First-principles data

[DFT (PBEsol)] Cu2HfS2Se in C2/m, (001) surface, 19.9 Å film: electron affinity = 4.07 eV
[HSE06 hybrid DFT] SnCdS2(11-20) in P63mc, 9.9 Å thick film: electron affinity = 3.53 eV
[rMS-RPBEl] Pt3TeS4Se in R3, freestanding sheet, N = 2 layers (remark: doubtful): electron affinity = 3.78 eV
[TM] YbBr2(110) in Pbcn, 10.1 Å thick film (remark: 4f levels left out): electron affinity = 2.79 eV